compound	symmetry	theory	POP share of the total electron scattering rate at 600 K (pure crystal) [%]	best-to-worst-axis S²σ ratio at 600 K from AMSET, at the electron concentration that maximizes the best-axis S²σ	n-type PF_max at 600 K (AMSET, best axis) [μW/(cm K²)]	electrical conductivity at an electron concentration of 10¹⁹ cm⁻³ and 600 K (AMSET) [S/cm]	electron drift mobility μ computed using AMSET at a carrier density of 10¹⁹ cm⁻³ and 600 K [cm²/Vs]
AlHg₂AgS₄	I4̄	AMSET without the carriers' screening of phonons (r²SCAN's bands fitted to HSE06's, with spin-orbit coupling)	97	1.2	3.0	81	51
Ga₂BaSiSe₆	P1	AMSET without the carriers' screening of phonons (r²SCAN's bands fitted to HSE06's, with spin-orbit coupling)	95	2.2	8.6	14	8
TeSe₃O	P1	AMSET without the carriers' screening of phonons (r²SCAN's bands fitted to HSE06's, with spin-orbit coupling)	79	3.6	5.7	3	2
AlCd₂AgS₄	I4̄2m	AMSET without the carriers' screening of phonons (r²SCAN's bands fitted to HSE06's, with spin-orbit coupling)	94	1.0	3.4	78	48
K2ThS3	C2/m	AMSET without the carriers' screening of phonons (r²SCAN's bands fitted to HSE06's, with spin-orbit coupling)	98	1.3	4.1	5	3
MgGeP₂	I4̄2d	AMSET without the carriers' screening of phonons (r²SCAN's bands fitted to HSE06's, with spin-orbit coupling)	94	1.4	36.6	101	63
Al₃CuAs₂Se₂	P4̄m2	AMSET without the carriers' screening of phonons (r²SCAN's bands fitted to HSE06's, with spin-orbit coupling)	94	1.5	28.2	70	44
Cu₂CaO₄	I4₁/a	AMSET without the carriers' screening of phonons (r²SCAN's bands fitted to HSE06's, with spin-orbit coupling)	96	1.1	9.1	10	6